HISS gives a missing Ge atom close to the Al2O3/Ge(001) heterointerface (0.6 Å into the Ge from interface 1, the upper (001) face of Ge against Al2O3, at a site bonded to 2 Ge + 2 O, Fermi level at the VBM of Ge, against Ge) (remark: one site in one model; includes a wider rearrangement of the stack; the carrier is trapped on other atoms nearby; its rebonding leaves an atom further out short of a bond; not converged with the cell's size; not checked against measurements) a formation energy (charge -1) of 2.33 eV. HISS gives nitrogen substituting for oxygen near the interface of amorphous HfO2 on amorphous InGaZn4O7 (2.9 Å into the amorphous InGaZn4O7 from interface 2, at a site bonded to 1 Ga + 3 Zn, Fermi level at the VBM of amorphous InGaZn4O7, against N2 molecules and O2 molecules) (remark: one site in one model; includes a wider rearrangement of the stack; not converged with the cell's size; its depth differs with its charge; not checked against measurements) a formation energy (charge +5) of -7.39 eV, a formation energy (charge +4) of -6.06 eV, a formation energy (charge +3) of -3.52 eV, a formation energy (charge +2) of -0.41 eV and a formation energy (charge +1) of 2.29 eV. HISS predicts that missing O atom near the interface of amorphous La2O3 with amorphous HfO2 (3.5 Å into a-La2O3 from interface 1, 4 La neighbors (E_F = E_VBM of a-La2O3, μ set by O2 molecules)) (remark: one site in one model; the defect moves or rebonds away from this site; not converged with the cell's size; a lower structure may be missing; not checked against measurements) has a formation energy (charge +2) of -3.23 eV. HISS predicts that an N vacancy near the interface of Al0.5Ga0.5N strained in-plane to the GaN(0001) lattice (4.1 Å into the Al0.5Ga0.5N from interface 2, the N face, (000-1), of GaN against Al0.5Ga0.5N, at a site bonded to 2 Al + 2 Ga, Fermi level at the VBM of GaN, against N2 molecules) (remark: one site in one model; not checked against measurements) has a formation energy (charge +3) of 0.38 eV, a formation energy (charge +2) of 1.19 eV, a formation energy (charge +1) of 1.95 eV, a formation energy (charge 0) of 5.54 eV and a formation energy (charge -1) of 9.43 eV. RPBE//rev-vdW-DF2 gives adsorbed SiFI2 on the silicon-terminated (210) surface of HfSi (indexed with b < c < a) (remark: the same calculation in rev-vdW-DF2 missed its lab check) a formation energy (against HF(g), SiH4(g), HI(g) and H2(g)) of -3.52 eV. HSE gives V_O in a-In-Hf-Zn-O (In:Hf:Zn = 3:1:2) (site-averaged (3 sites, 4 In per O site), E_F = CBM, vs ½O2) (remark: a learned potential made the glass; not checked against measurements; some of its traps are shallow in r2SCAN, and may ionise in a larger cell; at some sites another trap is over 1 eV lower) a formation energy (charge 0) of 3.17 eV. HISS predicts that a missing Si atom close to the Al2O3/Si(001) heterointerface (1.8 Å into the Si from interface 2, the lower (001) face of Si against Al2O3, at a site bonded to 4 Si, Fermi level at the VBM of Si, against Si) (remark: one site in one model; the defect moves or rebonds away from this site; includes a wider rearrangement of the stack; not checked against measurements) has a formation energy (charge 0) of 1.89 eV. r2SCAN+rVV10//rev-vdW-DF2 predicts that the cyclic surface species cyclo[CCCCHCHCH] on the mixed silicon/titanium-terminated Ti5Si3(0001) face (remark: the same calculation in rev-vdW-DF2 missed its lab check; run without spin, with rev-vdW-DF2's change with spin added; the program warned about an electronic state) has a formation energy (against CH4(g) and H2(g)) of 6.29 eV. HSE predicts that a missing Si atom close to the HfO2/Si(001) heterointerface (3.0 Å into the Si from interface 2, the lower (001) face of Si against HfO2, at a site bonded to 4 Si, Fermi level at the VBM of Si, against Si) (remark: one site in one model; not checked against measurements) has a formation energy (charge -1) of 4.44 eV and a formation energy (charge -2) of 5.70 eV. HISS gives a single O vacancy in the near-interface region of an amorphous SiO2/(010)-oriented β-Ga2O3 structure (1.5 Å into the amorphous SiO2 from interface 1, at a site bonded to 2 Si, Fermi level at the VBM of β-Ga2O3, against O2 molecules) (remark: one site in one model; not checked against measurements) a formation energy (charge 0) of 5.84 eV. HSE predicts that a missing Si atom close to the SiO2/Si(111) heterointerface (Si region, 8.0 Å from interface no. 1, 4 Si in the site's first coordination shell, ε_F at the Si valence band top, atoms exchanged with elemental Si) (remark: one site in one model; a nearby site is lower; a lower state of another sort isn't counted; not checked against measurements) has a formation energy (charge -1) of 4.90 eV. HSE gives interstitial H near the interface of Al2O3 on cation-terminated In0.5Ga0.5As(001) (0.6 Å into the amorphous Al2O3 from interface 1, the upper cation-terminated (001) face of In0.5Ga0.5As against Al2O3, bonded to 1 O at charge +1, bonded to 1 O at charge -1, Fermi level at the VBM of In0.5Ga0.5As, against H2 molecules) (remark: one site in one model; includes a wider rearrangement of the stack; the H stays a proton, with its electrons on the stack's own atoms; not checked against measurements) a formation energy (charge -1) of 1.71 eV. optB88-vdW//rev-vdW-DF2 predicts that NH2 coadsorbed with acac on Ir(211) (acac preadsorbed at 1.6 nm⁻²) (1.82 nm² cell, acac: acetylacetonate) (remark: the same calculation in rev-vdW-DF2 missed its lab check on clean surfaces; the layer has a lower arrangement that the search missed; the search may have missed a lower arrangement of the layer) has a formation energy (against NH3(g) and H2(g)) of -1.14 eV. r2SCAN+rVV10//rev-vdW-DF2 gives Hf(NH)Cl2* on Hf/N-terminated HfN(100) (remark: the same calculation in rev-vdW-DF2 missed its lab check) a formation energy (against Hf(s), HCl(g), NH3(g) and H2(g)) of -6.51 eV. HISS predicts that interstitial H near the Ge(001)/SiO2 interface (0.4 Å into the amorphous SiO2 from interface 2, bonded to 1 O at charge +1, bonded to 1 O at charge -1, Fermi level at the VBM of Ge, against H2 molecules) (remark: one site in one model; not checked against measurements) has a formation energy (charge +1) of -0.19 eV. optB88-vdW//rev-vdW-DF2 predicts that atomic O adsorbed on Al/Cu-terminated θ-CuAl2(101) (remark: the same calculation in rev-vdW-DF2 missed its lab check) has a formation energy (against H2O(g) and H2(g)) of -1.88 eV. r2SCAN+rVV10//rev-vdW-DF2 gives MoBr(ads) on Mo3Si(110) with Si termination and a precoverage of 17.7 Si/nm² (slab cell with a surface area of 1.35 nm²) (remark: the same calculation in rev-vdW-DF2 missed its lab check on clean surfaces; the surface itself rearranges; an adsorbed state may be short-lived; the search may have missed a lower arrangement of the layer) a formation energy (against Mo(s), HBr(g) and H2(g)) of -1.41 eV and a change in adsorption energy from the clean surface (positive if weaker) of -0.46 eV. HSE06+D3(BJ) predicts that the O interstitial near the amorphous SiO2/monolayer MoS2 interface (0.2 Å into the monolayer MoS2 from interface 1, bonded to 1 S at charge 0, bonded to 1 S at charge -2, Fermi level at the VBM of monolayer MoS2, against O2 molecules) (remark: one site in one model; not checked against measurements) has a formation energy (charge 0) of -0.74 eV. r²SCAN predicts that hydrogen interstitial close to the amorphous La2O3/amorphous SiO2 interface (host a-La2O3, depth from interface 2: 1.8 Å, bonded neighbors: 1 O at q = +1, 3 La at q = -1, Fermi level: VBM of a-La2O3, reservoir: H2 molecules) (remark: one site in one model; includes a wider rearrangement of the stack; not converged with the cell's size; not checked against measurements) has a formation energy (charge +1) of -2.24 eV. optB88-vdW//rev-vdW-DF2 gives adsorbed NH2 on Rh(111) with preadsorbed F at 11.9 atoms/nm² (slab cell with a surface area of 1.01 nm²) (remark: the same calculation in rev-vdW-DF2 missed its lab check on clean surfaces; the layer rearranges into a higher form than its reference, and a lower one may exist) a formation energy (against NH3(g) and H2(g)) of -0.31 eV and a change in adsorption energy from the clean surface (positive if weaker) of 0.17 eV. r²SCAN gives vacant Ga site near the interface of pseudomorphic In0.5Ga0.5As on InP(001) (8.1 Å into the In0.5Ga0.5As from interface 1, at a site bonded to 4 As, Fermi level at the VBM of In0.5Ga0.5As, against α-Ga) (remark: one site in one model; the defect moves or rebonds away from this site; not converged with the cell's size; not checked against measurements) a formation energy (charge +1) of 2.78 eV. HSE predicts that hydrogen interstitial close to the amorphous HfO2/amorphous In2O3 interface (host a-In2O3, depth from interface 1: 0.9 Å, bonded neighbors: 1 O at q = +1, 2 In at q = -1, Fermi level: VBM of a-In2O3, reservoir: H2 molecules) (remark: one site in one model; its depth differs with its charge; not checked against measurements) has a formation energy (charge -1) of 3.90 eV. HSE predicts that an O vacancy near the interface of a ZrO2 and SiO2 bilayer on Si(001), ZrO2 outermost (3.7 Å into the amorphous ZrO2 from interface 3, the second interface of SiO2 with ZrO2, at a site bonded to 3 Zr, Fermi level at the VBM of Si, against O2 molecules) (remark: one site in one model; a lower structure may be missing; not checked against measurements) has a formation energy (charge +2) of 4.90 eV. r2SCAN+rVV10//rev-vdW-DF2 predicts that CHCCHCC adsorbed on Al/Ir-terminated IrAl(110) precovered with 15.6 Al per nm² (1.02 nm² cell) (remark: the same calculation in rev-vdW-DF2 missed its lab check on clean surfaces; the surface itself rearranges) has a formation energy (against CH4(g) and H2(g)) of 7.90 eV and a change in adsorption energy from the clean surface (positive if weaker) of 0.32 eV.